Calculated properties

compound, symmetry, system, method, result
LaInTe, P4/nmm, -, DFT-PBEsol, min. optical phonon freq. at Γ (imag. as negative) 43.23 cm^-1
ZnIn2SiO6, #146, -, DFT-PBEsol, min. optical phonon freq. at Γ (imag. as negative) 106.8 cm^-1; ε∞ (isotropic average) 4.551; direction-averaged n(0) 2.133; birefringence (ne − no) -0.071
SrCa2P2, #164, -, PET-OMAD-S+D3(BJ) (machine-learned potential), min. optical phonon freq. at Γ (imag. as negative) 125.0 cm^-1; orientation-averaged phonon thermal conductivity at 300 K 4.463 W/m·K; basal-plane (⊥ c) lattice thermal conductivity at T = 300 K 4.457 W/m·K; κL along the c axis at 300 K 4.474 W/m·K; average κL at 300 K (isotopically pure) 4.483 W/m·K
Cd2PAt, #122, -, DFT-PBEsol, min. optical phonon freq. at Γ (imag. as negative) 28.28 cm^-1
MgNb2Ni3, P4/mmm, on the lattice of MgNb2Ir3, DFT (r2SCAN), min. optical phonon freq. at Γ (imag. as negative) 72.35 cm^-1
Li2InBiCl6, #148, -, DFT (r2SCAN), min. optical phonon freq. at Γ (imag. as negative) 26.39 cm^-1; ε∞ (isotropic average) 3.373; direction-averaged n(0) 1.837; birefringence (ne − no) 0.005
ordered AlTe0.5Se0.5, #187, -, DFT (LDA), min. optical phonon freq. at Γ (imag. as negative) 22.84 cm^-1
MgHfNi4, F-43m, -, MACE-MPA-0 (machine-learned potential), min. optical phonon freq. at Γ (imag. as negative) 107.6 cm^-1
MoN2, #227, -, BLYP, min. optical phonon freq. at Γ (imag. as negative) 76.74 cm^-1
Ta2Al, #194, -, HSEsol+SOC, min. optical phonon freq. at Γ (imag. as negative) 42.10 cm^-1
ZrTaGaC, #164, -, DFT-PBEsol, min. optical phonon freq. at Γ (imag. as negative) 66.68 cm^-1
ordered Hg0.25Mg0.75Te, #38, -, DFT-PBEsol, min. optical phonon freq. at Γ (imag. as negative) 22.25 cm^-1